Simulation summary

| compound | system | functional | shortest bond from adsorbate S to surface Cu [Å] |
|---|---|---|---|
| SOCl2 adsorbed on bare Cu(111) | coverage 1.14 per nm², reacted: split into SO (on Cu) and 2 × Cl (on Cu), 2 S-Cl bonds opened | vdW-DF2 | 2.33 |